Calculated properties

Within PBEsol, at 300 K with vibrations, Zr₃C₂ [C2/m] is found to have a volume at 300 K with vibrations by PBEsol of 15.41 Å³ per atom.
Within DFT (r2SCAN), MnCuAs2 [P-3m1] is found to have a density of 6.86 g/cm³, an energy above competing phases of 38 meV/atom, a cohesive energy of 3.40 eV/atom and a states at Fermi level of 0.35 per eV per atom.
ordered Rb₀.₅Li₀.₅CdBi [P3̄m1] (temperature: 300) was studied in a constant relaxation time in r2SCAN with spin-orbit coupling, where its Seebeck coefficient without doping at 300 K equals -57 μV/K.
potassium metathioborate [R3̄c] was studied in the Bethe-Salpeter equation (on r2SCAN's bands), where its total oscillator strength of the first bright exciton equals 0.65 per nm³, its height of the lowest singlet exciton above the lowest triplet equals 185.3 meV, its best-polarised oscillator strength of the first bright exciton equals 1.0 per nm³, its binding energy of the lowest singlet exciton by the Bethe-Salpeter equation equals 1.305 eV, its height of the first bright exciton above the lowest singlet equals 752 meV and its separation of the lowest singlet from the first that isn't dark equals 0.000 meV.
Within DFT (r2SCAN), Pd₃Be [I4̄2m] is found to have a volume of 13 Å³/atom.
LiBa₂AgH₆ [P4/mmm] was studied in hybrid DFT (HSE06), where its formation energy equals -0.4 eV/atom.
Within DD-r2SCANH with spin-orbit coupling, Rb₂MgBr₄ [I4/mmm] is found to have an excess of the least direct gap over the band gap by DD-r2SCANH of 0.17 eV.
K₂LiCoF₆ [P3̄m1] was studied in a learned potential, harmonic, on a structure that the potential relaxed and DFT didn't, where its lowest optical phonon at Γ (negative if imaginary) by a learned potential equals 47 cm⁻¹, its highest phonon at Γ without the LO shift by a learned potential equals 659 cm⁻¹, its lowest phonon among the waves that double the cell (negative if imaginary) by a learned potential equals -20 cm⁻¹, its most imaginary phonon (negative, or 0 if there is none) by a learned potential equals -20 cm⁻¹ and its top of the phonon spectrum by a learned potential equals 661 cm⁻¹.
Within DFT (r2SCAN), KAu₃S₂ [P6₃/mmc] is found to have a net magnetic moment of 0.0 μB/atom.
ZrTaN₂ [P6₃/mmc] (element: Zr) was studied in r2SCAN, with a core hole, where its mean Zr 3d5/2 binding energy with a core hole equals 179.53 eV and its range of the Zr 3d5/2 binding energies over the sites equals 0.00 eV.
AgTeS [P2₁3] was studied in the learned potential PET-MAD, where its height above the crystal of the lowest other structure found, in a learned potential at its own relaxed structures equals 8 meV per atom.
Within DFT (r2SCAN), Sr₃Hg [Cmcm] is found to have a volume of 45 Å³/atom.
Within DFT-PBEsol, Ra₂PbBi₂ [Immm] is found to have a logarithmic mean energy of the phonons that couple of 5.2 meV, a London penetration depth without defects of 87 nm, a coherence length without defects of 132 nm, a spread of the superconducting gap over the Fermi surface of 38 % and a product of λ and the phonons' mean square energy of 32 meV².
Within r2SCAN+rVV10, KSbTe₂ [P6₃/mmc] is found to have a net magnetic moment of 0.0 μB/atom.
ordered Sn₀.₅Ge₀.₅Te [R3m] was studied in r2SCAN+rVV10, where its density equals 6.27 g/cm³, its energy above competing phases equals 23 meV/atom and its cohesive energy equals 3.28 eV/atom.
Within a calculation of effective masses (r2SCAN on HSE06's structure, without spin-orbit coupling), Ge₂TeO₆ [P3̄1m] is found to have a hole mass in the lightest direction of 0.42 mₑ, a hole mass in the heaviest direction of 0.59 mₑ, a holes' distance to the next band at their edge of 2.16 eV, an electrons' least distance to the next band, among the states near their edge of 0.00 eV and a holes' least distance to the next band, among the states near their edge of 1.93 eV.
beryllium oxide [Pbca] (temperature: 300, bands: hse06, carriers: holes, doping: 19) was studied in strained cells' stresses (r2SCAN), where its longitudinal modulus, as AMSET was given it equals 401 GPa.
SrB₂Se₂S₂ [Cc] was studied in hybrid DFT (HSE06), where its theoretical band gap equals 2.9 eV.
Within DFT (r2SCAN), Sc₂GaF₉ [P3̄m1] is found to have a theoretical band gap of 7.2 eV.
Na₂NiP₂ [Cmcm] was studied in hybrid DFT (HSE06), where its theoretical band gap equals 1.0 eV.
Ni6GaTe2 [I4mm] was studied in anisotropic Eliashberg theory in PBEsol, where its superconducting temperature by anisotropic Eliashberg theory equals 0.0 K.
CaI₃(SCN) [P2₁] was studied in hybrid DFT (HSE06), where its theoretical band gap equals 1.8 eV.
Within r2SCAN+rVV10, CsSiBr3 [R3m] is found to have a theoretical Kane energy of the transition across the least direct gap of 4.44 eV and a theoretical height of the onset of absorption above the band gap of 0.05 eV.
germanium monohydride [P6₃mc] was studied in r2SCAN+D4, where its net magnetic moment equals 0.0 μB/atom.